We ran DFT-PBEsol on the TaMo3N4(010) surface [C2/m] (d_slab = 7.2 Å) and found that its calculated VBM–CBM gap is 0.00 eV.
When SnPb2CGe2 [P3m1] is calculated with DFT-PBEsol, the average DOS within approximately ±0.4 eV of the Fermi level is 0.259 states/eV per atom.
When an atomically thin sheet of ordered W0.5Mo0.5S2 [Pmma] (number of layers: 1) is calculated with PBE+D3(BJ), the cleaving energy is 0.54 J/m^2.
When the ordered Mg0.5Cd0.5Se(11-20) surface [P3m1] (d_slab = 4.3 Å) is calculated with HSE06@PBE, the electron affinity is 3.32 eV.